Simulation summary

Pd2MnScSb2 (space group P-4m2) by r²SCAN => largest site-resolved magnetic moment 4.27 μB, saturation magnetization 0.40 T, magnitude of the spin polarisation P at the Fermi energy 41 %, magnetic energy difference ΔE = E_other − E_FM (lowest-energy other order) 46 meV per magnetic atom